crystal & system & theory & remark & result \\
\hline
InGaZnO$_4$ (amorphous, low density, 4.75 g/cm³) & In atom (bonded to 5 O at 2.04 to 2.34 Å), quenched, defect-free, sample ID 6 & LAK on r2SCAN geometries & such values missed their lab check, which had only other elements; a learned potential made the glass; the sign means little, as η is near 1 & quadrupole coupling C_Q of ¹¹⁵In -202 MHz \\
clean ruthenium (0001) surface & reaction Ru(EtCp)2 → C14H17Ru* + H* (by C-H scission; Ru(EtCp)2 = bis(ethylcyclopentadienyl)ruthenium) at a full inhibitor layer of butanoic acid (bound by nPrCOOH → C4H7O2* + ½ H2; 6.3 per nm²), less one molecule per cell,, cell footprint 1.57 nm² & r2SCAN+rVV10 & not checked against measurements; an unconfirmed saddle; the inhibitors move aside, over an unknown barrier & transition-state energy (relative to the separated reactants) 1.62 eV; activation barrier (from the adsorbed state) 2.14 eV; shift of the transition-state energy by the inhibitor (inhibited less uninhibited surface, each at its best site) 3.91 eV \\
α-quartz SiO$_2$ & nearest-neighbor $\mathrm{B_{Si}}$–$\mathrm{Cu_{i}}$ pair, charge +1, C1 symmetry, local vibrational mode: the highest of 3 & RPBE at r2SCAN's lattice & its lab check passed, but had no case like this; may lie within the host's longitudinal optical band & harmonic wavenumber 1224 cm-1 \\
hydroxylated monoclinic HfO2(001), with 7.6 bridging OH per nm² & reaction O-H* + AlMe2(OiPr) → O-AlMe(OiPr)* + CH4 (first ligand exchange), calculated in a cell of 1.06 square nanometers & transition-state theory on RPBE//r2SCAN+rVV10 & r2SCAN+rVV10 missed its lab check on barriers & log10 of the rate constant of crossing the barrier in s⁻¹ (from the adsorbed state, 100 °C) 6.3; log10 of the rate constant of crossing the barrier in s⁻¹ (from the adsorbed state, 200 °C) 7.8; log10 of the rate constant of crossing the barrier in s⁻¹ (from the adsorbed state, 300 °C) 8.8; log10 of the rate constant of crossing the barrier in s⁻¹ (from the adsorbed state, 400 °C) 9.5 \\